{"formula": "the aqueous cleavage of the Ge-Ge bond of Ge(GeH3)3-GeH3 (a cluster model of germanium) by NH2O⁻", "case": "3 further explicit waters, etchant at 1 mol/L, direct path with no adduct", "xc": "ωB97M-V/C-PCM//B3LYP-D4", "remark": "this method missed its lab check", "Gibbs energy of the reactant complex relative to the separated reactants (25 °C) [kJ/mol]": 38.3, "Gibbs energy of the intermediate relative to the separated reactants (with the bond broken and a new group on the center, 25 °C) [kJ/mol]": 78.2, "Gibbs energy of the second transition state relative to the separated reactants (H transfer, 25 °C) [kJ/mol]": 135.1, "Gibbs energy of the product complex relative to the separated reactants (25 °C) [kJ/mol]": 57.0}
{"formula": "the aqueous cleavage of the Al-O bond of [AlF2(H2O)3-OH2]⁺ by water", "case": "3 further explicit waters, in pure water, water exchange", "xc": "r2SCAN-D4/SMD//B3LYP-D4", "remark": "this method missed its lab check", "Gibbs energy of the reactant complex relative to the separated reactants (25 °C) [kJ/mol]": -19.5}
{"formula": "aqueous Si-Ge scission with NH2O⁻ as the etching species (Si(OH)3-GeH3 cluster for SiGe)", "case": "3 further explicit waters, etchant at 1 mol/L, associative path", "xc": "PBE0-D3(BJ)/SMD//B3LYP-D4", "remark": "this method missed its lab check", "Gibbs energy of the reactant complex relative to the separated reactants (25 °C) [kJ/mol]": -33.9, "Gibbs energy of the first transition state relative to the separated reactants (Si-O forms, 25 °C) [kJ/mol]": 13.4, "Gibbs energy of the first intermediate relative to the separated reactants (adduct, 25 °C) [kJ/mol]": 1.0, "Gibbs energy of the second transition state relative to the separated reactants (Si-Ge breaks, 25 °C) [kJ/mol]": 4.6, "Gibbs energy of the second intermediate relative to the separated reactants (with the bond broken and a new group on the center, 25 °C) [kJ/mol]": -39.4, "Gibbs energy of the third transition state relative to the separated reactants (H transfer, 25 °C) [kJ/mol]": -27.3}
{"formula": "oxidation of the Si-Si bond of Si(OH)-Si by H2O2 with HCl in water, at a corner of a ten-atom silicon cage capped with H as on a (111) face (cluster model)", "case": "3 further explicit waters, etchant at 1 mol/L, its parts already together, multistep oxidation", "xc": "r2SCAN-D4/SMD//B3LYP-D4", "remark": "this method missed its lab check", "Gibbs energy of the reactant complex relative to the separated reactants (25 °C) [kJ/mol]": 16.7, "Gibbs energy of the first transition state relative to the separated reactants (Si-O forms and H transfer, 25 °C) [kJ/mol]": 80.8, "Gibbs energy of the intermediate relative to the separated reactants (adduct, 25 °C) [kJ/mol]": 75.6, "Gibbs energy of the second transition state relative to the separated reactants (Si-O forms, Si-Si breaks, O-O breaks and H transfer, 25 °C) [kJ/mol]": 72.9, "Gibbs energy of the product complex relative to the separated reactants (25 °C) [kJ/mol]": -479.3}
{"formula": "Si-Ge bond oxidation by H2O2 + F⁻ (aqueous, SiGe cluster model SiH3-GeH3)", "case": "3 further explicit waters, etchant at 1 mol/L, its parts already together, multistep oxidation", "xc": "ωB97M-V/SMD//B3LYP-D4", "remark": "this method missed its lab check", "Gibbs energy of the reactant complex relative to the separated reactants (25 °C) [kJ/mol]": 24.3, "Gibbs energy of the first transition state relative to the separated reactants (Si-O forms and 2 H transfers, 25 °C) [kJ/mol]": 76.2, "Gibbs energy of the intermediate relative to the separated reactants (adduct, 25 °C) [kJ/mol]": 70.4, "Gibbs energy of the second transition state relative to the separated reactants (Ge-O forms, Si-Ge breaks, O-O breaks and H transfer, 25 °C) [kJ/mol]": 103.0, "Gibbs energy of the product complex relative to the separated reactants (25 °C) [kJ/mol]": -401.3}
{"formula": "aqueous cleavage of the B-N bond of B(NH2)(OH)-NHB(NH2)2 (a cluster model of boron nitride) by water", "case": "3 further explicit waters, in pure water, associative path", "xc": "PBE0-D3(BJ)/SMD//B3LYP-D4", "remark": "this method missed its lab check", "Gibbs energy of the reactant complex relative to the separated reactants (25 °C) [kJ/mol]": 11.1, "Gibbs energy of the first intermediate relative to the separated reactants (adduct, 25 °C) [kJ/mol]": 71.1, "Gibbs energy of the second transition state relative to the separated reactants (3 H transfers, 25 °C) [kJ/mol]": 72.2, "Gibbs energy of the second intermediate relative to the separated reactants (adduct, 25 °C) [kJ/mol]": 5.4, "Gibbs energy of the third intermediate relative to the separated reactants (adduct, 25 °C) [kJ/mol]": 24.6, "Gibbs energy of the fourth transition state relative to the separated reactants (H transfer, 25 °C) [kJ/mol]": 22.9}
{"formula": "aqueous HF + H3O⁺ etch step on an oxidized W nitride surface (cluster WO2(OH)-NHWO2OH, W-N bond broken)", "case": "3 further explicit waters, etchant at 1 mol/L, its parts already together, a path on which the metal first binds the new group", "xc": "ωB97M-V/C-PCM//B3LYP-D4", "remark": "this method missed its lab check; includes the metal's uptake of water; the metal may hold too few waters; forms with a further bridge, which can be much lower, were left out", "Gibbs energy of the reactant complex relative to the separated reactants (25 °C) [kJ/mol]": -76.9, "Gibbs energy of the first transition state relative to the separated reactants (W-F forms and H transfer, 25 °C) [kJ/mol]": -63.8, "Gibbs energy of the intermediate relative to the separated reactants (with the bond whole and a new group other than water on the metal, 25 °C) [kJ/mol]": -102.8, "Gibbs energy of the second transition state relative to the separated reactants (W-N breaks, 25 °C) [kJ/mol]": -79.5, "Gibbs energy of the product complex relative to the separated reactants (25 °C) [kJ/mol]": -182.1}
{"formula": "aqueous cleavage of the Si-O bond of Si(OSi(OH)3)2(OH)-OSi(OH)3 (a cluster model of SiO2) by water (helped by H3PO4)", "case": "3 further explicit waters, etchant at 1 mol/L, associative path", "xc": "r2SCAN-D4/SMD//B3LYP-D4", "remark": "this method missed its lab check", "Gibbs energy of the reactant complex relative to the separated reactants (25 °C) [kJ/mol]": -2.6, "Gibbs energy of the first transition state relative to the separated reactants (Si-O forms, 25 °C) [kJ/mol]": 57.2, "Gibbs energy of the first intermediate relative to the separated reactants (adduct, 25 °C) [kJ/mol]": 54.4, "Gibbs energy of the second intermediate relative to the separated reactants (adduct, 25 °C) [kJ/mol]": 60.7, "Gibbs energy of the third transition state relative to the separated reactants (Si-O breaks, 25 °C) [kJ/mol]": 70.8, "Gibbs energy of the product complex relative to the separated reactants (25 °C) [kJ/mol]": 17.1}